First-principles data

Calculations on interstitial O at the Σ3 (112)[1-10] symmetric tilt grain boundary in rock-salt TiN (0.88 nm² per solute atom) with RPBE (remark: not checked against measurements) yield a Rice-Wang strengthening energy per solute atom (positive = strengthening, negative = embrittling), solute in its most stable site on either fracture surface of -1.96 eV. With rev-vdW-DF2//r2SCAN+rVV10, we obtain for the ligand transfer F* + Ga(CH3)3 → CH3* + GaF(CH3)2, which hands CH3 to a top Al atom (originally bonded to 4 F and 2 O) on amorphous AlOF (a-AlOF) (1.39 nm² surface cell) (remark: not checked against measurements; one site of one small amorphous model; the starting site has a lower form) a lowest bound-state energy found, referenced to the separated reactants of -1.52 eV. With ωB97X-D3(BJ), we obtain for the gas-phase protolysis CuCl + HBr → CuBr + HCl a bond length r(Cu–Cl) (reactant 1, reacting bond) of 2.08 Å, a BO_Mayer(Cu–Cl) of the reacting bond in reactant 1 of 0.94, a q_Hirshfeld(Cu) in the first reactant of 0.42 e, an internuclear distance of the reacting H–Br bond in the second reactant of 1.42 Å and a Mayer bond index for the H-Br bond that reacts in the second reactant of 0.99. With r2SCAN on r2SCAN+rVV10 geometries, we obtain for 2H-MoS₂ (P63/mmc) doped on the Mo site to Ti/(Ti + Mo) = 12.5% (2.3×10²¹ cm⁻³) (bulk layered host at its undoped r2SCAN+rVV10 lattice constants, regularly spaced neutral dopants, without spin-orbit effects) (remark: the same calculation in HSE06 missed its lab check) a computed hole-induced band gap change in the pristine host (jellium model, equal carrier density) of 0.032 eV, a m*_opt (undoped host + jellium, same hole concentration) of 1.11 m₀ and an unscreened ħω_p (undoped host, same hole concentration in jellium) of 2.39 eV. Calculations on the reaction La* + Cl* + Hacnac(g) → La(acnac)* + HCl(g) (acnac = 4-iminopent-2-en-2-olate) at a top La atom (originally bonded to 8 Cl) on LaCl₃(10-10) slab (1.96 nm² surface cell) with HSE06-D3(BJ)//r2SCAN+rVV10 (remark: not checked against measurements) yield a ΔE_uptake of the ligand of 0.03 eV. Calculations on an In atom (bonded to 6 O at 2.11 to 2.58 Å) in am-In₂O₃ (quenched sample no. 5, free of defects) with r2SCAN (remark: such values missed their lab check, which had only other elements; a learned potential made the glass) yield a quadrupole coupling constant C_Q of ¹¹⁵In of 217 MHz and an EFG tensor asymmetry of 0.51. With ωB97X-D3(BJ), we obtain for the gas-phase proton-transfer reaction TaI₅ + CH₃CH₂OH → Ta(CH₃CH₂O)I₄ + HI a Δ_rS(298 K, 1 bar) of -5.5 J/(mol K) and a ΣZPE(products) − ΣZPE(reactants) of -11.3 kJ mol⁻¹. With r2SCAN, we obtain for an In atom (bonded to 5 O; 3.24 Å from the defect) at an O vacancy holding two H (charge 0; as two H on metals; the missing O was bonded to 3 In; nearest metals In at 2.1 Å, In at 2.2 Å, In at 2.2 Å, In at 3.0 Å and In at 3.4 Å) in amorphous In-Ga-Zn oxide (In:Ga:Zn = 4:1:1) (remark: not checked against measurements; a learned potential made the glass; with the core hole its sign may differ) an In 1s BE shift (initial state only) vs. mean In BE of the defect-free film of 0.28 eV and an initial-state chemical shift of the In 1s XPS binding energy from the same atom's defect-free value of -0.05 eV. Calculations on the gas-phase dissociation Y(iPr)Cl2 → Y(iPr)Cl + Cl with PBE0-D3(BJ)//ωB97X-D3(BJ) (remark: not checked against measurements) yield a bond dissociation energy at 0 K of 5.30 eV. With HISS, we obtain for Bi on Si's site next to Te on Si's site in diamond cubic Si (space group Fd-3m) (net spin 0 μB at charge +1 and 1 μB at charge 0) (remark: it has rearranged away from the named sites; depends on the cell's size; this method missed its lab check) an E(+/0) - E_VBM of 1.34 eV and an E_CBM - E(+/0) of 0.07 eV. Calculations on the reaction TiCl4* → TiCl3* + Cl* on Al-terminated Al3Ti(110) precovered with 17.1 H per nm² (1.4 nm² cell) with harmonic transition-state theory on rev-vdW-DF2 (remark: this method missed its lab check on clean surfaces' barriers; an adsorbed state may be short-lived; the search may have missed a lower arrangement of the layer; may be too fast, as any rise to the separated fragments isn't counted) yield a 200 °C forward rate constant, log10(k/s⁻¹) of 10.8, a 300 °C forward rate constant, log10(k/s⁻¹) of 11.0 and a 400 °C forward rate constant, log10(k/s⁻¹) of 11.1. Calculations on the etch step (*Ge)Ge(OH)3 + H2O(g) → *GeH + Ge(OH)4(g) (H2O breaking the last Ge-Ge back bond; once the site has reacted with 2 H2O) on Ge(110), with one H on each top Ge atom (1.36 nm² cell) with r2SCAN+rVV10 (remark: may include the relief of strain in an etched pit; other bonds change too) yield a Ge–H distance of the newly created bond at the product geometry of 1.54 Å. Calculations on a missing nitrogen atom paired with an iron dopant on a gallium site in wurtzite gallium(III) nitride (spin-polarized, total moment 5 μB at charge state +1 and 4 μB at charge state 0) with r2SCAN (remark: such energies were too low in their lab check) yield an E_em^vert (e⁻ capture, initial q = +1) of 0.68 eV, an optical ionization energy (vertical) for electron detrapping from charge 0 of 1.73 eV, a vertical emission energy for radiative capture of a hole by the defect in charge state 0 of 0.63 eV and an E_abs for hole photoemission to the valence band from q = +1 (vertical) of 1.68 eV. Calculations on the gas-phase adduct of WO(OH)₃Cl with H₂O preceding protonolysis to WO(OH)₄ and HCl (spin multiplicity 1) with PW6B95-D3(BJ)//ωB97X-D3(BJ) (remark: not checked against measurements) yield a H_rel (298 K, separated reactants as zero) of -50.5 kJ mol⁻¹. With r2SCAN+rVV10 on r2SCAN geometries, we obtain for an interstitial W impurity in carbon-doped silicon oxide (SiCOH) with 2 CH3 per 3 Si (defect charge +1, E_F at mid-gap, mean over cells (lowest-energy site in each)) (remark: not checked against measurements; the glass is a bond-switching model) a dissolution energy relative to bulk W of 5.48 eV and a solution energy (atomic W reference) of -2.87 eV. Calculations on gaseous MnCp(CO)(SMe2) (name: carbonyl(cyclopentadienyl)(dimethyl sulfide)manganese) with G0W0@ωB97X-D3(BJ)//ωB97X-D3(BJ) (remark: not checked against measurements) yield an electron binding energy of occupied level 19, numbered downward from the highest with degenerate levels taken together of 14.9 eV, an electron binding energy of occupied level 20, numbered downward from the highest with degenerate levels taken together of 15.3 eV, an electron binding energy of occupied level 21, numbered downward from the highest with degenerate levels taken together of 15.9 eV, an electron binding energy of occupied level 22, numbered downward from the highest with degenerate levels taken together of 17.2 eV, an electron binding energy of occupied level 23, numbered downward from the highest with degenerate levels taken together of 17.3 eV and an electron binding energy of occupied level 24, numbered downward from the highest with degenerate levels taken together of 17.7 eV. With PBEsol on HSE06 geometries, we obtain for an oxygen-on-nitrogen antisite paired with a fluorine dopant on an oxygen site in sinoite (disilicon dinitride oxide) (charge +1, spin 1/2, about C1 symmetry, nucleus: F with 1 Si at 1.66 Å, part of the defect, 2.15 Å from the atom with the most spin) (remark: this charge is never the stable one) a N↑ − N↓ in the atom's Voronoi cell of 0.124 electrons. With r2SCAN ΔSCF on r2SCAN+rVV10 geometries, we obtain for a C atom (bonded to O and 2 C, and to O of the surface) of intact adsorbed acetone on hydroxylated monoclinic ZrO₂ (-111) facet with 4.5 μ-OH groups per nm² (coverage = 0.75/nm2) (remark: its lab check passed, but had no case like this; a bond of the surface opens) a C 1s BE (vs. E_vac of the adsorbate-free surface, one-point calibration to experiment) of 292.45 eV. Calculations on a Ga atom (bonded to 5 O; to 4 O without the defect; 2.35 Å from the defect) at interstitial H (charge +1; as a hydroxyl; nearest metals Ga at 2.3 Å, Ga at 2.4 Å, Ga at 2.7 Å, Ga at 2.9 Å and Ga at 3.1 Å) in a-GaZnO (Ga:Zn = 5:1) with LAK on r2SCAN geometries (remark: such values missed their lab check; a learned potential made the glass) yield a C_Q(⁷¹Ga) of -10.0 MHz. Calculations on a phosphorus dopant on a silicon site paired with a hafnium dopant on a silicon site in alpha-quartz silicon dioxide (charge 0, spin 1/2, about C1 symmetry, nucleus: P with 4 O at 1.58 to 1.73 Å, part of the defect and with the most spin) with r2SCAN on HSE06 geometries (remark: this charge is never the stable one; the isotropic part lacks core polarization) yield an isotropic component of the phosphorus-31 hyperfine tensor of 3429 MHz and an axial hyperfine parameter b of phosphorus-31 (with A∥ = a + 2b) of 145 MHz. With LAK on r2SCAN geometries, we obtain for an H atom (neighbours Zn at 1.76 Å (which has 3 O), In at 1.84 Å (4 O); nearest O at 2.79 and 2.80 Å) at an O vacancy holding one H (charge +1; as H on metal; the missing O was bonded to 2 In and 2 Zn; nearest metals Zn at 1.8 Å, In at 2.0 Å, In at 2.5 Å, Zn at 2.7 Å and In at 3.5 Å) in amorphous 2:1:3 indium-gallium-zinc oxide (remark: such values missed their lab check, which had only other elements; a learned potential made the glass) a NQCC C_Q for ²H of 0.076 MHz and an EFG tensor asymmetry of 0.01. With optB86b-vdW on r2SCAN geometries, we obtain for an indium dopant on a boron site in titanium diboride (TiB₂) (space group #191) (chemical-potential range limited by precipitation of the pure elements or by vacancies forming spontaneously, without other compounds as competing phases) (remark: not checked against measurements; may not be converged with the cell's size) an In impurity formation energy in the Ti-rich limit, referenced to bulk In of 6.92 eV and an In impurity formation energy in the B-rich limit, referenced to bulk In of 8.57 eV. Calculations on gaseous Mg(iPr-amd)2 (name: bis(N,N'-diisopropylacetamidinato)magnesium) with binary-encounter-Bethe (BEB) theory on G0W0 levels//ωB97X-D3(BJ) (remark: not checked against measurements) yield an electron-impact ionization rate constant (Maxwellian EEDF, T_e = 2 eV) of 2e-15 m³/s, an electron-impact ionization rate constant (Maxwellian EEDF, T_e = 3 eV) of 1.4e-14 m³/s, an electron-impact ionization rate constant (Maxwellian EEDF, T_e = 5 eV) of 8.3e-14 m³/s and an electron-impact ionization rate constant (Maxwellian EEDF, T_e = 10 eV) of 4.2e-13 m³/s. Calculations on the surface reaction Ir(CH₂CHCH₂)(ads) + O(ads) → Ir(CH₂CHCH)(ads) + OH(ads) on Ir(100) with optB88-vdW//rev-vdW-DF2 (remark: this method puts whole depositions too far uphill) yield a Δ_rE for separately adsorbed species of -0.24 eV. Calculations on gaseous SiMe3(NHSiMe3) (name: hexamethyldisilazane (HMDS)) with binary-encounter-Bethe (BEB) theory on G0W0 levels//ωB97X-D3(BJ) (remark: not checked against measurements) yield an electron-impact ionization rate constant (Maxwellian EEDF, T_e = 2 eV) of 6.2e-16 m³/s, an electron-impact ionization rate constant (Maxwellian EEDF, T_e = 3 eV) of 5.4e-15 m³/s, an electron-impact ionization rate constant (Maxwellian EEDF, T_e = 5 eV) of 3.8e-14 m³/s and an electron-impact ionization rate constant (Maxwellian EEDF, T_e = 10 eV) of 2e-13 m³/s. With PBEsol ΔSCF on r2SCAN geometries, we obtain for La on Hf's site next to a vacancy of O in HfSiO4 (space group I41/amd) (charge +1, atom: Hf with 7 O at 2.03 to 2.40 Å, 2.5 Å from the defect) (remark: such values missed their lab check, which had only other elements; the frozen core may make Hf's shifts 10 to 20% too large) an E_B(Hf 4f) − E_B(Hf 4f, perfect crystal) of 0.49 eV. Calculations on Mg on In's site in ZnInGaO4 (space group R3m) (ordered model, charge +1) with r2SCAN + T-matrix (remark: not checked against measurements; the defect's scattering is probably a little low; a charged defect's resonance can depend on the cell's size; the real, disordered material conducts heat much less well) yield a minimum resonant phonon-scattering frequency, sharp or broad, from the phase shifts δ(ω) of 2.4 THz. With HSE06 at r2SCAN's lattice, we obtain for a silicon dopant on a hafnium site paired with a lanthanum dopant on a hafnium site in monoclinic hafnium dioxide (space group #14) (charge -1, C1 symmetry, local vibrational mode: the 3rd highest of 3) (remark: its lab check passed, but had no case like this; the structure may be metastable in r2SCAN; may lie within the host's longitudinal optical band) a harmonic vibrational wavenumber of 837 1/cm. With HSE06, we obtain for a fluorine dopant on an oxygen site in bixbyite lanthanum(III) oxide (atoms exchanged with reservoirs of the pure elements) (remark: not checked against measurements) a formation energy with the Fermi level at midgap of -1.68 eV, a lowest-formation-energy charge state at midgap of 1 e, a formation energy E_f of the defect with charge +1 for a Fermi level at the top of the valence band of -4.15 eV and a formation energy E_f of the defect with charge 0 for a Fermi level at the top of the valence band of 0.27 eV. With RPBE on r2SCAN+rVV10 geometries, we obtain for 1T-SnS₂ monolayer, free-standing, with adjacent upper-face and lower-face S vacancies at minimum separation and one Pb atom (remark: not checked against measurements) an out-of-plane migration barrier through the layer, starting at the deepest site of 1.53 eV. Calculations on layered hexagonal AlN co-doped with 16.7 cat% Ga and 16.7 cat% Y, held flat (fully relaxed Al₃₂Ga₈Y₈N₄₈ supercell, one special quasi-random structure) with HSE06 on r2SCAN+rVV10 geometries (remark: not checked against measurements) yield an energy relative to the wurtzite-type (B4) structure of 257.0 meV per formula unit. Calculations on the cleavage of cyclo[C(CH₃)(SiI₃)CHCHCHCH]* to cyclo[C(CH₃)(SiI₂)CHCHCHCH]* + I* on HfSi(210), Si termination, with axis lengths b < c < a with rev-vdW-DF2 (remark: this method missed its lab check; an adsorbate has partly split; the barrier may be too low, as DFT didn't follow the whole path; it probably has a faster way to split) yield an activation barrier relative to the adsorbed reactant of 0.02 eV.